Computed values

dissociation of adsorbed SiClCH3 into adsorbed SiCH3 and Cl on Mo/Si-terminated tetragonal MoSi2(110)
functional: RPBE//rev-vdW-DF2
remark: not checked against measurements
reaction energy with each species adsorbed separately: -0.36 eV